Computed values

When Al$_{3}$Ta(110), Al-terminated: cyclo[CCCHCHCH]* → CHCHCHCC* is calculated with harmonic transition-state theory on RPBE//rev-vdW-DF2, the log10 k$_{fwd}$ (s⁻¹) at 200 °C is -1.8, the log10 k$_{fwd}$ (s⁻¹) at 300 °C is 0.8, the log10 k$_{fwd}$ (s⁻¹) at 400 °C is 2.7 and the log10 of the reverse rate constant in s⁻¹ at 300 °C is 2.0.
When the reaction O-H* + Ru(cymene)(chd) → O-Ru(chd)(cymene·H)* (Ru(cymene)(chd) = (1,3-cyclohexadiene)(p-cymene)ruthenium) at a full inhibitor layer of acetic acid (bound by AcOH + OH* → C2H3O2* + H2O; 3.4 per nm²) on non-crystalline SiO$_{2}$ with 4.1 surface OH groups per square nanometer (lateral cell area: 1.45 nm²) is calculated with rev-vdW-DF2//r2SCAN+rVV10 (remark: not checked against measurements; one patch of a glass that a learned potential made; the slab has a lower form), the ΔE$_{r}$ for forming the adsorbed products from the non-interacting reactants is 1.35 eV.
We ran DFT-HSE06 on an O vacancy holding one H (charge 0; as H on metal; the missing O was bonded to 1 In and 2 Ga; nearest metals Ga at 1.9 Å, In at 2.1 Å, Ga at 2.6 Å, Zn at 2.7 Å and In at 3.3 Å) in amorphous In-Ga-Zn oxide (In:Ga:Zn = 1:2:1) (remark: not checked against measurements; a learned potential made the glass) and found that its energy relative to the average of the two neighboring charge states (positive if this form is never stable) is 0.53 eV.
When an additional O atom in a-Ti$_{35}$Si$_{22}$N$_{43}$ (averaged over cells) is calculated with DFT-r2SCAN (remark: not checked against measurements; a learned potential made the glass), the zero-point correction to the activation energy of permeation (from triplet O2 gas) is 0.01 eV.
We ran r2SCAN+rVV10 on the etch step (*Ge)2GeCl2 + HCl(g) → (*Ge)GeCl3 + *GeH (HCl breaking the Ge-Ge back bond; once the site has reacted with 1 Cl2) on Si0.5Ge0.5(100)-(2×1), with one Cl on each dimer atom (at a site where one Ge atom starts bonded to Cl at 2.14, Cl at 2.25, Ge at 2.43, Ge at 2.53 Å, 1.22 nm² cell) (remark: not checked against measurements; includes the strain of a crowded layer; one random arrangement of the alloy) and found that its adsorption energy of the unreacted molecule (negative = exothermic) is -0.28 eV and its reaction energy relative to the separated reactants is -0.73 eV.
When randomly distributed H interstitials in RuAl in Pm$\bar{3}$m (6.1 defects per 100 lattice sites, static lattice, directionally averaged) is calculated with r2SCAN + Kubo-Greenwood on PBEsol geometries (remark: not checked against measurements), the electrical resistivity in the T → 0 limit is 4.4 μΩ cm and the concentration-normalised residual resistivity of the defects is 0.72 μΩ cm per % of sites.
When C in the asymmetric (8 $\bar{9}$ 1 5)/(4 $\bar{3}$ $\bar{1}$ $\bar{1}$5) boundary of a 86°-misoriented hcp Ru bicrystal (lowest-energy structure located, 3.86 solutes per nm²) is calculated with PBEsol + Landauer transport (remark: the same calculation in r2SCAN missed its lab check on pure metals' clean boundaries; the solute changed the boundary's structure), the solute contribution to the specific grain boundary resistance is -0.020 fΩ m², the areal resistance is 0.796 fΩ m², the mean reflection coefficient for electrons arriving from the (8 $\bar{9}$ 1 5) grain is 53.5 %, the mean reflection coefficient for electrons arriving from the (4 $\bar{3}$ $\bar{1}$ $\bar{1}$5) grain is 59.5 % and the Landauer G/A is 0.7101 ×10¹⁵ S/m².
We ran DFT-r2SCAN on interstitial P in rutile MgF2 in P42/mnm (remark: the spin is unsure; a lower state may be missing) and found that its number of unpaired electrons (q = +5) is 0.0, its number of unpaired electrons (q = +3) is 0.0, its number of unpaired electrons (q = +2) is 1, its number of unpaired electrons (q = +1) is 0.0, its number of unpaired electrons (q = 0) is 1 and its number of unpaired electrons (q = -1) is 0.0.
When gaseous RuHCl2⁺ (triplet, cation of: dichlorohydridoruthenium) is calculated with ωB97X-D3(BJ), the ZPE is 0.275 eV.
We ran r2SCAN-D4//ωB97X-D3(BJ) on the gas-phase ion-pair formation e⁻ + IrCp(CO)(NCMe) → IrCp(NCMe)⁻ + CO⁺ + e⁻ (NCMe: acetonitrile) (remark: not checked against measurements) and found that its thermodynamic threshold energy at 0 K is 15.74 eV.
When Si (Fd-3m) with Bi on 1.56% of the Si sites (7.7×10²⁰ cm⁻³) (periodic array of neutral dopants, at the undoped r2SCAN lattice, no spin-orbit coupling) is calculated with TASK on r2SCAN geometries (remark: not checked against measurements), the E$_{F}$ relative to the CB edge is 0.226 eV.
When the reaction Ta(N(CH3)2)2* → Ta(N(CH3)2)* + N(CH3)2* on Si-terminated TaSi2(10-12) is calculated with harmonic transition-state theory on rev-vdW-DF2 (remark: this method missed its lab check on barriers), the log10 k$_{fwd}$ (s⁻¹) at 200 °C is 7.2, the log10 k$_{fwd}$ (s⁻¹) at 300 °C is 8.3, the log10 k$_{fwd}$ (s⁻¹) at 400 °C is 9.0 and the log10 of the reverse reaction rate per site in s⁻¹ at unit coverages and 300 °C is 7.8.
When an S atom (bonded to C, and to Al and Ni of the surface) of intact adsorbed COS on pristine NiAl (110) facet (coverage = 1.08/nm2) is calculated with r2SCAN+rVV10 (remark: at best metastable, as a reacted form is lower), the bond distance R(S–C) is 1.78 angstrom, the r(S_ads–Al_surf) is 2.35 angstrom, the r(S_ads–Ni_surf) is 2.36 angstrom and the Δz above the uppermost heavy atom of the adsorbate-free surface is 1.9 angstrom.
When an O atom (bonded to 1 Ga and 2 Zn at 1.82 to 1.94 Å) in amorphous In-Ga-Zn oxide (In:Ga:Zn = 2:2:1) (defect-free, quenched sample 7) is calculated with LAK on r2SCAN geometries (remark: such values missed their lab check; a learned potential made the glass), the ¹⁷O quadrupolar coupling constant C_Q is 4.27 MHz.
We ran ωB97M-V//r2SCAN+rVV10 on an inhibitor layer of trimethoxy(phenyl)silane (bound by SiPh(OMe)3 + H* → SiC8H11O2* + CH4O) on non-crystalline HfO$_{2}$ with 6.7 surface OH groups per square nanometer (lateral cell area: 1.19 nm²) (remark: r2SCAN+rVV10 missed its lab check on layers' densities and losses; one patch of a glass that a learned potential made; sensitive to the site) and found that its saturation uptake per unit area, until sites run out or further molecules gain over 1.1 eV less than the first is 2.5 molecules per nm².
When the reaction B-O + HF → B-F + H-O of one molecule with one B-O bond in BPSG dielectric containing three boron and two phosphorus atoms per 14 silicon atoms (represented by Si$_{28}$B$_{6}$P$_{4}$O$_{75}$) (avg. over 3 typical bond sites) is calculated with PBE0-D3(BJ) on r2SCAN+rVV10 geometries (remark: barely checked against measurements; the glass is a bond-switching model; probably about 0.2 eV too low, to judge by coupled cluster on molecules; at some sites the attacked bond doesn't fully break), the TS energy (relative to the isolated molecule and bare glass) is 0.96 eV and the activation energy relative to the molecule's lowest-energy state next to the bond is 1.40 eV.
When Mg-Ta codoped zincblende AlN with 4.17% and 2.08% of the cations replaced, respectively (cell and ions relaxed to zero stress, single Al$_{45}$Mg$_{2}$TaN$_{48}$ SQS cell) is calculated with r2SCAN+rVV10 (remark: not checked against measurements), the cell parameter a is 4.389 angstrom.
When the N-O pair (interstitial N and interstitial O) in Rh in Fm-3m (108-site supercell, 3.32 Å apart, sharing 1 host neighbour, N beside 6 Rh, O beside 4 Rh) is calculated with PBEsol on rescaled r2SCAN geometries (remark: not checked against measurements), the E$_{b}$ (positive if bound) is -0.194 eV.
When Rh replacing Ga in InGaZnO$_{4}$ in P2/m (Ga and Zn ordered in rows, charge +1, spin 1/2, about Cs symmetry, nucleus: Ga with 4 O at 1.88 to 1.91 Å, 3.15 Å from the atom with the most spin) is calculated with DD-PBE0 on HSE06 geometries (remark: the isotropic part lacks core polarization), the ⁶⁹Ga isotropic hyperfine coupling is -6.92 MHz and the ⁶⁹Ga anisotropic hyperfine parameter b (A∥ = a + 2b) is 0.35 MHz.
When gaseous HCN is calculated with PBE0-D3(BJ), the R(C-H) is 1.07 angstrom and the R(C-N) is 1.15 angstrom.
When an O atom (neighbours Ga at 1.85 Å (which has 4 O), Ga at 1.95 Å (6 O), Ga at 2.00 Å (6 O)) in Ga$_{2}$O$_{3}$ with an amorphous structure (quenched sample no. 2, free of defects, convolved with a 1 eV broadening function, energies calibrated on the observed peak of ZnO) is calculated with LAK with a full core hole on r2SCAN geometries (remark: such values missed their lab check; a learned potential made the glass), the X-ray absorption onset E$_{onset}$ at the O K edge (0.25 Mb criterion) is 532.71 eV, the normalized first moment of the O K-edge XAS spectrum over 528–548 eV is 538.68 eV, the E$_{peak}$ (O K-edge XAS, peak 1 of 3) is 534.4 eV, the O K-edge XAS peak position (peak 2 of 3) is 537.6 eV and the oxygen K-edge NEXAFS peak position (3rd peak out of 3) is 539.2 eV.
We ran DD-RSH-CAM on interstitial Co in GaP (remark: a lower state may be missing; less sure for a partly filled d or f shell; this method missed its lab check) and found that its (+2/+1) CTL above the VBM is 0.50 eV and its (+2/+1) CTL below the CBM is 1.81 eV.
We ran r2SCAN+rVV10 on polar orthorhombic (Pca21) ZrO2 with Sc on 6.25% of the cation sites and compensating vacancies on 1.56% of the O sites ((111) film at -2% biaxial strain, one quasi-random Zr30Sc2O63 cell) (remark: not checked against measurements) and found that its cell parameter a is 5.212 angstrom, its lattice parameter b is 5.021 angstrom and its lattice parameter c is 5.070 angstrom.
We ran HSE06 (relaxed in HSE06) on V_O in amorphous In-Ga-Zn-O (In:Ga:Zn = 2:1:2 at. ratio) (structure 2, 161 atoms per cell) (remark: a learned potential made the glass; not checked against measurements) and found that its percolation barrier for migration, referenced to the deepest site, charge +2 is 1.40 eV.